RPBE//r2SCAN+rVV10 run on bare W(110), inhibitor layer of diethyl sulfide (bound by Et2S → C2H5S* + C2H5*), 1.48 nm² cell (remark: r2SCAN+rVV10 missed its lab check on layers' densities and losses) finished: mean reaction energy of the molecules added between 0 and 0.7 per nm² = -1.78 eV, mean reaction energy of the molecules added between 0.7 and 1.3 per nm² = -1.75 eV, mean reaction energy of the molecules added between 1.3 and 2 per nm² = -1.34 eV, mean reaction energy of the molecules added between 2 and 2.7 per nm² = -0.69 eV, mean reaction energy of the molecules added between 2.7 and 3.4 per nm² = 1.94 eV
rev-vdW-DF2 run on clean copper (100) surface, ordered monolayer of the alkyne C14H26 (R-C≡CH → RCC* + ½ H2, R = dodecyl) (remark: not checked against measurements; a small difference, which magnifies errors) finished: incremental reaction energy per added molecule (3.94 → 4.51 nm⁻², negative if exothermic) = -1.5 eV, incremental reaction energy per added molecule (4.51 → 5.26 nm⁻², negative if exothermic) = -2.0 eV
HSE06-D3(BJ)//r2SCAN+rVV10 run on amorphous HfO2 with 6.7 OH/nm², inhibitor layer of benzenethiol (bound by PhSH + OH* → C6H5S* + H2O), in-plane cell area 1.19 nm² (remark: r2SCAN+rVV10 missed its lab check on layers' densities and losses; one patch of a glass that a learned potential made) finished: mean reaction energy of the molecules added between 0 and 0.8 per nm² = -0.56 eV, mean reaction energy of the molecules added between 0.8 and 1.7 per nm² = -0.46 eV, mean reaction energy of the molecules added between 1.7 and 2.5 per nm² = -0.40 eV, mean reaction energy of the molecules added between 2.5 and 3.3 per nm² = -0.28 eV
rev-vdW-DF2//r2SCAN+rVV10 run on methyl-functionalized amorphous SiO2 (model of SiOCH) with 2.8 Si-CH3/nm² and 1.4 OH/nm², inhibitor layer of 1,3-dimethylimidazol-2-ylidene (bound by IMe + H* → C5H9N2*), in-plane cell area 1.45 nm² (remark: r2SCAN+rVV10 missed its lab check on layers' densities and losses; one more molecule would fit; one patch of a glass that a learned potential made; the slab may have a lower form; this layer may not form) finished: mean reaction energy of the molecules added between 0 and 0.7 per nm² = -1.65 eV, mean reaction energy of the molecules added between 0.7 and 1.4 per nm² = -0.83 eV
r2SCAN+rVV10 run on pristine Mo(110), inhibitor layer of butanoic acid (bound by nPrCOOH → C4H7O* + O* + ½ H2), in-plane cell area 1.54 nm² (remark: this method missed its lab check on layers' densities and losses; the first product reacted further) finished: mean reaction energy of the molecules added between 0 and 0.7 per nm² = -4.09 eV, mean reaction energy of the molecules added between 0.7 and 1.3 per nm² = -4.13 eV, mean reaction energy of the molecules added between 1.3 and 2 per nm² = -4.06 eV, mean reaction energy of the molecules added between 2 and 2.6 per nm² = -3.63 eV, mean reaction energy of the molecules added between 2.6 and 3.3 per nm² = -2.97 eV, mean reaction energy of the molecules added between 3.3 and 3.9 per nm² = -2.83 eV
r2SCAN+rVV10 run on amorphous Al2O3 with 7.2 OH/nm², inhibitor layer of (dimethylamino)trimethylsilane (bound by SiMe3(NMe2) + H* → SiC3H9* + C2H7N), in-plane cell area 1.11 nm² (remark: this method missed its lab check on layers' densities and losses; one patch of a glass that a learned potential made; the slab has a lower form) finished: mean reaction energy of the molecules added between 0 and 0.9 per nm² = -1.11 eV, mean reaction energy of the molecules added between 0.9 and 1.8 per nm² = -1.12 eV, mean reaction energy of the molecules added between 1.8 and 2.7 per nm² = -0.96 eV, mean reaction energy of the molecules added between 2.7 and 3.6 per nm² = -0.32 eV